Calculations on an In atom (bonded to 5 O; 3.14 Å from the defect) at interstitial H (charge -1; as H on metal; nearest metals Zn at 1.7 Å, Zn at 1.8 Å, Zn at 2.9 Å, Zn at 2.9 Å and In at 3.1 Å) in In-Ga-Zn oxide (amorphous, 5:1:6 metal atomic ratio) with DFT (r2SCAN) (remark: such values missed their lab check, which had only other elements; a learned potential made the glass; usually not the lowest form at this charge) yield a quadrupole coupling constant C_Q of ¹¹⁵In of 198 MHz and an asymmetry parameter of the nuclear quadrupole interaction of 0.43. Calculations on an In atom (bonded to 5 O; 3.87 Å from the defect) at an O vacancy holding one H (charge -1; as H on metal; the missing O was bonded to 1 In, 1 Ga and 1 Zn; nearest metals Zn at 1.7 Å, In at 2.0 Å, Ga at 2.6 Å, Ga at 3.4 Å and Ga at 3.6 Å) in amorphous InGaZnO4 (cooled at 3 K/ps) with LAK on r2SCAN geometries (remark: such values missed their lab check, which had only other elements; a learned potential made the glass; metals trap two of the electrons, and in HSE06 such forms are almost never as stable as charge +1) yield a quadrupole coupling constant C_Q of ¹¹⁵In of 174 MHz. Calculations on an In atom (bonded to 5 O; 2.95 Å from the defect) at an O vacancy (charge +2; the missing O was bonded to 2 In and 2 Zn; nearest metals Zn at 2.1 Å, Zn at 2.5 Å, In at 2.5 Å, Zn at 2.9 Å and In at 2.9 Å) in amorphous indium-zinc oxide (1:3 In:Zn) with HSE06 on r2SCAN geometries (remark: such values missed their lab check, which had only other elements; a learned potential made the glass; includes a lasting rearrangement of the glass; the sign means little, as η is near 1) yield a quadrupole coupling constant C_Q of ¹¹⁵In of 279 MHz. Calculations on an In atom (bonded to 5 O; 2.61 Å from the defect) at interstitial H (charge -1; as a hydroxyl; nearest metals In at 2.5 Å, In at 2.5 Å, In at 2.6 Å, In at 2.9 Å and In at 2.9 Å) in amorphous indium-zinc oxide (5:1 In:Zn) with HSE06 on r2SCAN geometries (remark: such values missed their lab check, which had only other elements; a learned potential made the glass; the structure isn't a minimum in HSE06; it may ionize in a larger cell; metals trap two of the electrons, and in HSE06 such forms are almost never as stable as charge +1; includes a lasting rearrangement of the glass) yield a quadrupole coupling constant C_Q of ¹¹⁵In of -393 MHz. With LAK on r2SCAN geometries, we obtain for an In atom (bonded to 5 O at 2.06 to 2.20 Å) in amorphous In-Ga oxide (In:Ga = 1:1) (defect-free, quenched sample 7) (remark: such values missed their lab check, which had only other elements; a learned potential made the glass) a quadrupole coupling constant C_Q of ¹¹⁵In of 249 MHz. Calculations on an In atom (bonded to 5 O; to 6 O without the defect; 2.44 Å from the defect) at an O vacancy (charge 0; the missing O was bonded to 1 In, 1 Ga and 2 Zn; nearest metals Ga at 1.3 Å, Zn at 1.8 Å, Zn at 1.9 Å, In at 2.4 Å and In at 3.3 Å) in amorphous In-Ga-Zn oxide (In:Ga:Zn = 2:3:1) with LAK on r2SCAN geometries (remark: such values missed their lab check, which had only other elements; a learned potential made the glass; the sign means little, as η is near 1) yield a quadrupole coupling constant C_Q of ¹¹⁵In of -344 MHz. Calculations on an In atom (bonded to 5 O; 3.78 Å from the defect) at an O vacancy holding two H (charge 0; as two H on metals; the missing O was bonded to 1 Ga and 2 Zn; nearest metals Ga at 1.9 Å, Zn at 1.9 Å, Zn at 2.1 Å, Zn at 3.1 Å and Ga at 3.3 Å) in In-Ga-Zn oxide (amorphous, 1:1:2 metal atomic ratio) with HSE06 on r2SCAN geometries (remark: such values missed their lab check, which had only other elements; a learned potential made the glass) yield a quadrupole coupling constant C_Q of ¹¹⁵In of 200 MHz. Calculations on an In atom (neighbours O at 2.06, 2.08, 2.16, 2.25 and 2.40 Å; nearest metal Zn at 3.23 Å; 2.36 Å from the defect) at interstitial H (charge +1; as a hydroxyl; nearest metals In at 2.4 Å, Zn at 2.4 Å, Zn at 2.5 Å, Zn at 2.6 Å and Zn at 2.7 Å) in In-Ga-Zn oxide (amorphous, 2:1:3 metal atomic ratio) with HSE06 on r2SCAN geometries (remark: such values missed their lab check, which had only other elements; a learned potential made the glass) yield a quadrupole coupling constant C_Q of ¹¹⁵In of -233 MHz and an asymmetry parameter of the nuclear quadrupole interaction of 0.86. With r2SCAN with semicore states, we obtain for an In atom (bonded to 6 O at 2.07 to 2.36 Å) in amorphous indium-gallium oxide (2:1 In:Ga) (non-defective cell, melt-quench realization 7) (remark: such values missed their lab check, which had only other elements; a learned potential made the glass) a quadrupole coupling constant C_Q of ¹¹⁵In of 330 MHz. With LAK on r2SCAN geometries, we obtain for an In atom (bonded to 5 O; 3.88 Å from the defect) at interstitial H (charge -1; as a hydroxyl; nearest metals Zn at 2.4 Å, In at 2.5 Å, Zn at 2.7 Å, In at 2.9 Å and In at 3.0 Å) in In-Ga-Zn oxide (amorphous, 2:1:2 metal atomic ratio) (remark: such values missed their lab check, which had only other elements; a learned potential made the glass; it may ionize in a larger cell; metals trap two of the electrons, and in HSE06 such forms are almost never as stable as charge +1) a quadrupole coupling constant C_Q of ¹¹⁵In of 279 MHz. With LAK on r2SCAN geometries, we obtain for an In atom (bonded to 6 O at 2.09 to 2.33 Å) in In-Ga-Zn oxide (amorphous, 1:4:1 metal atomic ratio) (non-defective cell, melt-quench realization 5) (remark: such values missed their lab check, which had only other elements; a learned potential made the glass; the sign means little, as η is near 1) a quadrupole coupling constant C_Q of ¹¹⁵In of -161 MHz. Calculations on an In atom (bonded to 4 O; to 5 O without the defect; 3.43 Å from the defect) at interstitial H (charge +1; as a hydroxyl; nearest metals Zn at 2.2 Å, In at 2.5 Å, In at 2.7 Å, Zn at 2.8 Å and Zn at 2.9 Å) in amorphous indium-zinc oxide (1:2 In:Zn) with HSE06 on r2SCAN geometries (remark: such values missed their lab check, which had only other elements; a learned potential made the glass) yield a quadrupole coupling constant C_Q of ¹¹⁵In of 265 MHz. With r2SCAN with semicore states, we obtain for an In atom (bonded to 6 O at 2.06 to 2.51 Å) in In-Ga-Zn oxide (amorphous, 10:1:1 metal atomic ratio) (non-defective cell, melt-quench realization 6) (remark: such values missed their lab check, which had only other elements; a learned potential made the glass) a quadrupole coupling constant C_Q of ¹¹⁵In of -364 MHz. With r2SCAN with semicore states, we obtain for an In atom (bonded to 6 O at 2.12 to 2.24 Å) in In-Ga-Zn oxide (amorphous, 1:3:2 metal atomic ratio) (non-defective cell, melt-quench realization 6) (remark: such values missed their lab check, which had only other elements; a learned potential made the glass) a quadrupole coupling constant C_Q of ¹¹⁵In of 144 MHz. With HSE06 on r2SCAN geometries, we obtain for an In atom (bonded to 5 O and 1 H; to 5 O without the defect; 2.01 Å from the defect) at an O vacancy holding one H (charge -1; as H on metal; the missing O was bonded to 1 In and 2 Ga; nearest metals Ga at 1.6 Å, In at 1.7 Å, Ga at 2.2 Å, Ga at 3.3 Å and In at 3.4 Å) in amorphous indium-gallium oxide (1:5 In:Ga) (remark: such values missed their lab check, which had only other elements; a learned potential made the glass; metals trap two of the electrons, and in HSE06 such forms are almost never as stable as charge +1; includes a lasting rearrangement of the glass) a quadrupole coupling constant C_Q of ¹¹⁵In of 63 MHz. Calculations on an In atom (bonded to 5 O at 2.09 to 2.18 Å) in amorphous indium-gallium oxide (1:2 In:Ga) (non-defective cell, melt-quench realization 5) with LAK on r2SCAN geometries (remark: such values missed their lab check, which had only other elements; a learned potential made the glass) yield a quadrupole coupling constant C_Q of ¹¹⁵In of 175 MHz. With DFT (r2SCAN), we obtain for an In atom (bonded to 4 O; to 5 O without the defect; 2.51 Å from the defect) at an O vacancy (charge +2; the missing O was bonded to 4 In; nearest metals In at 1.7 Å, In at 2.5 Å, In at 2.7 Å, In at 2.7 Å and Zn at 3.5 Å) in amorphous In-Zn oxide (In:Zn = 1:1) (remark: such values missed their lab check, which had only other elements; a learned potential made the glass; the structure isn't a minimum in HSE06; the sign means little, as η is near 1) a quadrupole coupling constant C_Q of ¹¹⁵In of -159 MHz and an asymmetry parameter of the nuclear quadrupole interaction of 0.99. Calculations on an In atom (bonded to 6 O; 2.75 Å from the defect) at interstitial H (charge -1; as a hydroxyl; nearest metals In at 2.5 Å, In at 2.7 Å, In at 2.8 Å, In at 3.2 Å and In at 3.3 Å) in In-Ga-Zn oxide (amorphous, 4:1:1 metal atomic ratio) with DFT (r2SCAN) (remark: such values missed their lab check, which had only other elements; a learned potential made the glass; metals trap two of the electrons, and in HSE06 such forms are almost never as stable as charge +1; includes a lasting rearrangement of the glass) yield a quadrupole coupling constant C_Q of ¹¹⁵In of 215 MHz and an asymmetry parameter of the nuclear quadrupole interaction of 0.57. With HSE06 on r2SCAN geometries, we obtain for an In atom (bonded to 5 O; 3.75 Å from the defect) at an O vacancy holding two H (charge +2; as one H on metal and a hydroxyl; the missing O was bonded to 3 In and 1 Ga; nearest metals In at 2.1 Å, In at 2.2 Å, Ga at 2.4 Å, In at 2.4 Å and Ga at 3.7 Å) in In-Ga-Zn oxide (amorphous, 3:2:1 metal atomic ratio) (remark: such values missed their lab check, which had only other elements; a learned potential made the glass) a quadrupole coupling constant C_Q of ¹¹⁵In of 241 MHz. Calculations on an In atom (bonded to 5 O and 1 H; to 5 O without the defect; 2.27 Å from the defect) at interstitial H (charge -1; as H on metal; nearest metals Zn at 1.7 Å, Zn at 1.9 Å, In at 2.3 Å, Ga at 2.4 Å and Zn at 3.1 Å) in In-Ga-Zn oxide (amorphous, 5:1:3 metal atomic ratio) with LAK on r2SCAN geometries (remark: such values missed their lab check, which had only other elements; a learned potential made the glass; usually not the lowest form at this charge) yield a quadrupole coupling constant C_Q of ¹¹⁵In of -77 MHz. Calculations on an In atom (bonded to 5 O and 1 H; to 6 O without the defect; 2.37 Å from the defect) at an O vacancy with one H 2.8 Å away (charge -1; as H on metal; the missing O was bonded to 3 In and 1 Ga; the metals nearest to the vacant site are Ga at 1.4 Å, In at 2.0 Å, In at 2.5 Å, In at 3.6 Å and Ga at 3.9 Å) in In-Ga-Zn oxide (amorphous, 3:1:1 metal atomic ratio) with HSE06 on r2SCAN geometries (remark: such values missed their lab check, which had only other elements; a learned potential made the glass; metals trap two of the electrons, and in HSE06 such forms are almost never as stable as charge +1) yield a quadrupole coupling constant C_Q of ¹¹⁵In of -239 MHz. Calculations on an In atom (bonded to 5 O; 2.85 Å from the defect) at an O vacancy (charge 0; the missing O was bonded to 1 In and 2 Ga; nearest metals Ga at 1.6 Å, Ga at 1.6 Å, In at 2.9 Å, Ga at 3.1 Å and Zn at 3.1 Å) in In-Ga-Zn oxide (amorphous, 1:2:1 metal atomic ratio) with LAK on r2SCAN geometries (remark: such values missed their lab check, which had only other elements; a learned potential made the glass) yield a quadrupole coupling constant C_Q of ¹¹⁵In of 357 MHz. Calculations on an In atom (bonded to 5 O and 1 H; to 6 O without the defect; 2.04 Å from the defect) at interstitial H (charge -1; as H on metal; nearest metals In at 1.9 Å, In at 2.0 Å, In at 2.8 Å, In at 3.0 Å and In at 3.3 Å) in In2O3 in the amorphous state with LAK on r2SCAN geometries (remark: such values missed their lab check, which had only other elements; a learned potential made the glass; usually not the lowest form at this charge) yield a quadrupole coupling constant C_Q of ¹¹⁵In of -209 MHz. Calculations on an In atom (neighbours O at 2.06, 2.07, 2.18 and 2.23 Å; H at 1.83 Å; nearest metal Zn at 3.22 Å; 1.83 Å from the defect) at an O vacancy holding one H (charge -1; as H on metal; the missing O was bonded to 3 In; nearest metals In at 1.8 Å, In at 2.0 Å, In at 3.0 Å, In at 3.5 Å and Zn at 3.5 Å) in amorphous In-Zn oxide (In:Zn = 2:1) with LAK on r2SCAN geometries (remark: such values missed their lab check, which had only other elements; a learned potential made the glass; it may ionize in a larger cell; metals trap two of the electrons, and in HSE06 such forms are almost never as stable as charge +1; includes a lasting rearrangement of the glass) yield a quadrupole coupling constant C_Q of ¹¹⁵In of -168 MHz and an asymmetry parameter of the nuclear quadrupole interaction of 0.36. With LAK on r2SCAN geometries, we obtain for an In atom (bonded to 6 O at 2.07 to 2.38 Å) in amorphous indium-gallium oxide (3:1 In:Ga) (non-defective cell, melt-quench realization 7) (remark: such values missed their lab check, which had only other elements; a learned potential made the glass) a quadrupole coupling constant C_Q of ¹¹⁵In of 206 MHz. With LAK on r2SCAN geometries, we obtain for an In atom (bonded to 6 O at 2.06 to 2.31 Å) in amorphous In-Zn oxide (In:Zn = 1:5) (defect-free, quenched sample 3) (remark: such values missed their lab check, which had only other elements; a learned potential made the glass) a quadrupole coupling constant C_Q of ¹¹⁵In of -256 MHz.